* amorphous InGaZnO4, In atom (bonded to 5 O; 3.78 Å from the defect) at interstitial H (charge -1; as H on metal; nearest metals In at 1.9 Å, In at 2.0 Å, Zn at 3.3 Å, Zn at 3.3 Å and Ga at 3.3 Å): HSE06 on r2SCAN geometries (remark: such values missed their lab check, which had only other elements; a learned potential made the glass; usually not the lowest form at this charge) ¹¹⁵In NMR quadrupolar coupling parameter C_Q -319 MHz